At the r2SCAN level, rhombohedral BaPdPtGa (R3m, No. 160) shows an absolute value of eQV_zz/h at the palladium nucleus of 138 MHz, a highest ν_NQR(Pd) of 41.5 MHz, a main component V_zz of the EFG tensor at Ga of 10.2 ×10²¹ V/m², a η of the EFG at Ga of 0.00, an absolute value of eQV_zz/h at the gallium nucleus of 42.0 MHz and a highest ν_NQR(Ga) of 21.0 MHz.

At the r2SCAN level, Hf2NbVGe2 (Immm) shows an absolute value of eQV_zz/h at the niobium nucleus of 37.6 MHz, a highest ν_NQR(Nb) of 6.11 MHz, a main component V_zz of the EFG tensor at V of -3.30 ×10²¹ V/m², a η of the EFG at V of 0.12, an absolute value of eQV_zz/h at the vanadium nucleus of 4.15 MHz and a highest ν_NQR(V) of 0.889 MHz.

According to r2SCAN+U, monoclinic VBO₃ (P2₁/m, No. 11) has an absolute value of eQV_zz/h at the boron nucleus of 2.79 MHz and a highest ν_NQR(B) of 1.40 MHz.

At the r2SCAN level, La2TiIr4Si3 (P-4m2) shows an absolute value of eQV_zz/h at the titanium nucleus of 15.4 MHz and a highest ν_NQR(Ti) of 3.30 MHz.

According to r2SCAN, rhombohedral CsCuH₂ (R3̄m, No. 166) has an absolute value of eQV_zz/h at the copper nucleus of 23.6 MHz and a highest ν_NQR(Cu) of 12.0 MHz.

At the r2SCAN level, tetragonal VMnRu₂ (P4/mmm, No. 123) shows an absolute value of eQV_zz/h at the manganese nucleus of 9.79 MHz, a highest ν_NQR(Mn) of 2.91 MHz, a main component V_zz of the EFG tensor at Ru of -2.31 ×10²¹ V/m², a η of the EFG at Ru of 0.42, an absolute value of eQV_zz/h at the ruthenium nucleus of 25.7 MHz and a highest ν_NQR(Ru) of 7.46 MHz.

At the r2SCAN level, orthorhombic Sc₂Ni₂In (Cmmm, No. 65) shows an absolute value of eQV_zz/h at the nickel nucleus of 23.6 MHz, a highest ν_NQR(Ni) of 13.1 MHz, a main component V_zz of the EFG tensor at In of -16.7 ×10²¹ V/m², a η of the EFG at In of 0.16, an absolute value of eQV_zz/h at the indium nucleus of 312 MHz and a highest ν_NQR(In) of 51.9 MHz.

At the r2SCAN+rVV10 level, orthorhombic La₃Sb₂S (Immm, No. 71) shows an absolute value of eQV_zz/h at the sulfur nucleus of 1.89 MHz and a highest ν_NQR(S) of 0.993 MHz.

According to r2SCAN+rVV10, orthorhombic RbH₂SeI (Pmma, No. 51) has an absolute value of eQV_zz/h at the hydrogen nucleus of 0.102 MHz, a highest ν_NQR(H) of 0.080 MHz, a main component V_zz of the EFG tensor at Se of -45.4 ×10²¹ V/m², a η of the EFG at Se of 0.54, a main component V_zz of the EFG tensor at I of -4.31 ×10²¹ V/m² and a η of the EFG at I of 0.59.

According to r2SCAN, orthorhombic Nb₂NiSi₂ (Immm, No. 71) has an absolute value of eQV_zz/h at the nickel nucleus of 14.2 MHz, a highest ν_NQR(Ni) of 7.23 MHz, a main component V_zz of the EFG tensor at Si of 3.21 ×10²¹ V/m² and a η of the EFG at Si of 0.11.

At the r2SCAN level, hexagonal La₂RuIn₃ (P6₃/mmc, No. 194) shows an absolute value of eQV_zz/h at the ruthenium nucleus of 47.6 MHz, a highest ν_NQR(Ru) of 14.3 MHz, a main component V_zz of the EFG tensor at In of -12.8 ×10²¹ V/m², a η of the EFG at In of 0.28, an absolute value of eQV_zz/h at the indium nucleus of 240 MHz and a highest ν_NQR(In) of 39.7 MHz.

At the r2SCAN level, monoclinic MgPd₈In₂ (C2/m, No. 12) shows an absolute value of eQV_zz/h at the indium nucleus of 87.7 MHz and a highest ν_NQR(In) of 14.4 MHz.

At the r2SCAN level, orthorhombic Mg₂Ir₂Ga (Immm, No. 71) shows an absolute value of eQV_zz/h at the gallium nucleus of 77.9 MHz and a highest ν_NQR(Ga) of 40.9 MHz.

According to r2SCAN, tetragonal Nb₄MoGe₃ (I4/mcm, No. 140) has an absolute value of eQV_zz/h at the molybdenum nucleus of 2.87 MHz and a highest ν_NQR(Mo) of 0.862 MHz.

At the r2SCAN level, tetragonal Zr₂CrPd (P4/mmm, No. 123) shows an absolute value of eQV_zz/h at the chromium nucleus of 7.47 MHz, a highest ν_NQR(Cr) of 3.73 MHz, a main component V_zz of the EFG tensor at Pd of -5.64 ×10²¹ V/m², a η of the EFG at Pd of 0.00, an absolute value of eQV_zz/h at the palladium nucleus of 90.1 MHz and a highest ν_NQR(Pd) of 27.0 MHz.

At the r2SCAN level, Ba2MgC6O6N6 (R-3) shows an absolute value of eQV_zz/h at the magnesium nucleus of 2.35 MHz, a highest ν_NQR(Mg) of 0.705 MHz, a main component V_zz of the EFG tensor at C of 3.05 ×10²¹ V/m², a η of the EFG at C of 0.17, a main component V_zz of the EFG tensor at O of 12.4 ×10²¹ V/m² and a η of the EFG at O of 0.95.